Calculated properties

Au<sub>16</sub>In<sub>9</sub>Pd<sub>2</sub> [Cm], well-separated dopants; HSE; density of states within about 0.4 eV of the Fermi level: 0.281 states/eV per atom
Br<sub>3</sub>Pu [Cmcm], isolated sheet, layer count 2; LDA+U; largest spin moment on one atom: 5.099 μB